DFT results

According to HSE06 on r²SCAN geometries, an O atom (bonded to 2 In and 1 Ga; 2.21 Å from the defect) at an O vacancy holding two H (charge 0; as two H on metals; the missing O was bonded to 3 In and 1 Zn; nearest metals In at 1.8 Å, Zn at 2.0 Å, In at 2.2 Å, In at 2.6 Å and Ga at 3.5 Å) in amorphous-phase InGaZnO₄ (remark: such values missed their lab check; a learned potential made the glass; includes a lasting rearrangement of the glass) has a quadrupole coupling C_Q of ¹⁷O of 6.79 MHz.